Relaxed structures from a DFT study of interstitial H in amorphous In-Zn oxide (In:Zn = 1:5)

They can include metastable forms and reference structures, such as a clean host or a free molecule. Learned potentials proposed many of the starting structures, and made any amorphous part.

A periodic cell (HIn12O78Zn60, charge +1), relaxed in r2SCAN:
151
Lattice="12.2896 0 0 0 12.2896 0 0 0 12.2896" pbc="T T T"
O 3.812 0.587 0.127
Zn 9.652 5.201 0.06
Zn 6.897 3.304 0.302
O 7.139 1.365 0.445
O 0.929 8.096 0.403
Zn 11.333 8.823 0.573
O 9.178 9.563 0.631
O 10.151 0.439 0.714
O 0.441 1.542 0.661
O 10.582 6.992 0.7
O 6.589 7.194 0.929
Zn 2.516 5.045 1.003
O 6.503 11.087 1.114
Zn 4.668 7.756 1.21
Zn 2.793 11.729 1.265
O 3.082 3.222 1.403
Zn 7.845 8.584 1.458
O 0.787 5.586 1.708
O 11.728 10.494 1.682
Zn 9.851 11.03 1.69
Zn 7.598 0.28 2.013
Zn 11.116 1.503 1.997
O 8.868 5.332 1.992
O 3.434 6.512 2.03
O 6.484 4.05 2.065
Zn 1.56 7.38 2.058
Zn 1.454 2.262 2.167
Zn 7.017 5.941 2.371
Zn 4.742 3.345 2.498
Zn 10.297 6.682 2.554
O 4.764 9.056 2.679
Zn 6.181 10.388 2.877
O 10.531 2.937 3.092
In 8.58 3.584 3.136
O 2.738 11.256 3.057
O 0.207 0.962 3.306
O 7.449 8.88 3.303
O 8.898 11.506 3.261
O 7.794 1.68 3.359
Zn 0.364 5.017 3.498
O 1.332 8.622 3.506
Zn 3.094 9.367 3.484
Zn 12.044 9.779 3.45
O 4.509 1.758 3.607
O 10.527 8.511 3.667
O 1.283 3.288 3.808
Zn 3.482 6.055 3.968
Zn 9.059 9.72 4.049
O 10.97 5.792 4.111
Zn 5.609 8.062 4.136
Zn 4.083 12.203 4.138
O 4.343 4.376 4.223
Zn 1.275 12.028 4.233
O 5.892 11.626 4.321
O 6.741 6.418 4.376
Zn 11.835 2.546 4.537
Zn 9.059 0.636 4.562
Zn 6.286 1.394 4.577
O 1.689 5.829 4.755
In 3.028 2.726 4.869
O 3.698 7.825 4.944
Zn 11.005 7.467 5.244
Zn 1.74 7.735 5.222
O 0.084 10.752 5.212
O 2.696 0.604 5.349
O 8.221 3.957 5.33
In 6.085 4.651 5.404
O 10.625 1.265 5.588
Zn 9.897 4.965 5.578
In 7.737 7.748 5.935
O 6.019 9.005 5.885
O 8.678 9.688 5.943
O 7.743 0.616 6.003
O 5.832 2.634 6.09
O 11.573 4.021 6.141
In 6.741 11.026 6.232
H 10.203 1.562 6.437
O 9.533 6.755 6.412
O 0.225 7.58 6.427
Zn 11.786 12.197 6.404
In 0.94 5.252 6.611
O 2.25 3.464 6.652
Zn 4.256 8.722 6.675
Zn 0.54 9.523 6.685
O 2.578 9.791 6.745
O 5.11 5.607 6.964
Zn 2.743 11.797 6.997
O 4.868 11.853 7.141
In 7.736 2.452 7.172
Zn 4.99 1.444 7.458
O 1.016 0.576 7.593
Zn 3.669 4.573 7.624
Zn 9.447 10.179 7.652
Zn 10.995 3.324 7.839
O 10.699 11.585 7.893
O 9.608 2.065 8.013
O 7.4 7.324 8.029
O 2.181 5.715 8.184
O 7.533 10.646 8.213
In 1.936 2.303 8.442
O 4.053 2.807 8.541
Zn 6.23 5.824 8.493
O 7.136 4.081 8.647
O 4.824 9.062 8.597
O 0.441 9.832 8.594
O 6.595 1.445 8.713
O 10.067 4.888 8.691
In 9.347 6.832 8.673
Zn 2.384 9.558 8.735
Zn 6.776 8.973 8.853
Zn 4.751 11.044 8.942
Zn 0.206 11.694 8.996
O 0.202 3.375 9.109
O 9.851 8.807 9.095
O 2.852 11.474 9.127
Zn 10.069 0.606 9.185
Zn 7.202 12.115 9.471
Zn 5.778 2.944 9.611
Zn 11.623 5.062 9.837
Zn 11.795 8.67 9.789
Zn 8.6 4.204 9.915
Zn 1.819 6.423 9.919
O 2.479 8.239 10.08
O 12.186 6.832 10.241
Zn 4.397 8.012 10.212
O 5.53 6.418 10.268
O 11.758 0.634 10.372
O 8.854 12.086 10.498
O 2.172 1.964 10.569
O 5.689 11.489 10.57
O 8.694 6.084 10.702
Zn 2.723 0.045 10.804
O 7.271 8.953 10.79
In 9.167 9.967 10.857
Zn 4.406 5.108 11.042
In 0.179 2.557 11.142
O 11.273 10.004 11.191
Zn 7.16 7.011 11.328
O 5.248 3.406 11.411
O 2.59 5.279 11.351
O 8.659 3.333 11.636
O 11.481 4.377 11.671
Zn 8.887 1.341 11.813
Zn 2.236 9.16 11.805
Zn 5.929 9.978 11.843
Zn 3.507 2.5 11.934
O 4.298 8.916 11.992
O 1.768 11.077 12.036
Zn 5.674 0.28 12.225
In 12.037 11.775 12.212
Zn 12.284 6.248 12.278

A periodic cell (HIn12O78Zn60, charge +1), relaxed in HSE06:
151
Lattice="12.2896 0 0 0 12.2896 0 0 0 12.2896" pbc="T T T"
O 3.809 0.587 0.133
Zn 9.654 5.194 0.066
Zn 6.894 3.289 0.301
O 7.139 1.353 0.448
O 0.93 8.098 0.4
O 0.442 1.543 0.646
Zn 11.336 8.823 0.57
O 9.172 9.568 0.623
O 10.16 0.432 0.705
O 10.582 6.987 0.706
O 6.6 7.196 0.934
Zn 2.521 5.054 0.994
O 6.491 11.08 1.124
Zn 4.681 7.764 1.219
Zn 2.782 11.716 1.256
O 3.084 3.231 1.403
Zn 7.839 8.601 1.464
O 0.794 5.587 1.704
O 11.735 10.496 1.678
Zn 9.862 11.026 1.683
Zn 7.596 0.28 2.021
Zn 11.13 1.5 1.984
O 8.867 5.317 2.006
O 3.445 6.512 2.034
Zn 1.574 7.378 2.044
O 6.482 4.046 2.062
Zn 1.451 2.279 2.157
Zn 7.02 5.932 2.372
Zn 4.738 3.358 2.516
Zn 10.293 6.677 2.559
O 4.765 9.049 2.694
Zn 6.173 10.386 2.889
O 10.511 2.914 3.088
In 8.578 3.579 3.145
O 2.753 11.258 3.055
O 0.228 0.971 3.289
O 7.448 8.886 3.307
O 8.908 11.51 3.252
O 7.788 1.686 3.362
Zn 12.051 9.763 3.448
Zn 0.372 5.028 3.494
O 1.344 8.616 3.496
Zn 3.1 9.371 3.501
O 4.504 1.777 3.632
O 10.523 8.518 3.667
O 1.278 3.291 3.811
Zn 3.487 6.054 3.972
O 10.975 5.793 4.112
Zn 9.052 9.726 4.053
Zn 4.079 12.224 4.135
O 4.349 4.378 4.248
Zn 5.614 8.067 4.153
Zn 1.286 12.035 4.223
O 5.887 11.632 4.33
O 6.739 6.422 4.393
Zn 11.827 2.538 4.519
Zn 9.05 0.639 4.561
Zn 6.29 1.398 4.586
O 1.696 5.819 4.762
In 3.012 2.732 4.866
O 3.701 7.824 4.954
Zn 10.995 7.465 5.244
Zn 1.742 7.722 5.207
O 0.1 10.762 5.206
O 8.217 3.972 5.308
O 2.694 0.617 5.352
In 6.093 4.652 5.412
O 10.629 1.262 5.586
Zn 9.894 4.977 5.577
In 7.736 7.755 5.944
O 6.026 9.013 5.896
O 8.674 9.68 5.945
O 7.742 0.608 6.008
O 5.865 2.641 6.101
O 11.57 4.035 6.149
In 6.731 11.032 6.235
H 10.21 1.565 6.428
O 9.522 6.763 6.415
O 0.229 7.592 6.405
Zn 11.785 12.195 6.402
O 2.243 3.451 6.648
In 0.942 5.236 6.598
Zn 4.259 8.734 6.68
Zn 0.55 9.522 6.682
O 2.582 9.795 6.75
O 5.12 5.581 6.974
Zn 2.743 11.797 6.995
O 4.867 11.858 7.143
In 7.736 2.434 7.185
Zn 5 1.449 7.452
O 1.023 0.582 7.597
Zn 3.658 4.567 7.612
Zn 9.436 10.179 7.655
Zn 10.988 3.339 7.845
O 10.702 11.576 7.887
O 9.61 2.065 7.997
O 7.405 7.323 8.027
O 2.157 5.691 8.173
O 7.522 10.649 8.202
In 1.925 2.307 8.442
O 4.037 2.796 8.532
Zn 6.242 5.82 8.494
O 4.83 9.066 8.604
O 0.435 9.828 8.592
O 6.596 1.44 8.713
O 7.139 4.071 8.651
O 10.066 4.905 8.698
In 9.339 6.833 8.675
Zn 2.374 9.571 8.738
Zn 6.78 8.975 8.851
Zn 4.741 11.044 8.941
Zn 0.21 11.693 8.986
O 0.195 3.361 9.114
O 9.838 8.799 9.102
O 2.849 11.477 9.137
Zn 10.078 0.599 9.171
Zn 7.199 12.107 9.475
Zn 5.767 2.939 9.595
Zn 11.786 8.666 9.785
Zn 8.595 4.214 9.921
Zn 11.615 5.055 9.853
Zn 1.82 6.424 9.908
O 2.483 8.239 10.069
O 12.189 6.824 10.239
Zn 4.395 8.016 10.213
O 5.533 6.423 10.265
O 11.761 0.627 10.373
O 8.859 12.079 10.485
O 2.166 1.973 10.564
O 5.686 11.493 10.569
O 8.692 6.088 10.702
Zn 2.712 0.057 10.811
O 7.278 8.965 10.789
In 9.17 9.969 10.862
Zn 4.425 5.106 11.045
In 0.177 2.546 11.135
O 11.264 10.003 11.191
O 2.612 5.298 11.348
Zn 7.159 7.024 11.325
O 5.246 3.398 11.402
O 8.655 3.326 11.635
O 11.485 4.356 11.673
Zn 8.882 1.329 11.817
Zn 2.233 9.154 11.793
Zn 5.924 9.982 11.834
Zn 3.505 2.497 11.939
O 4.298 8.913 11.995
O 1.756 11.077 12.031
Zn 5.67 0.267 12.236
In 12.03 11.769 12.205
Zn 12.28 6.25 12.28
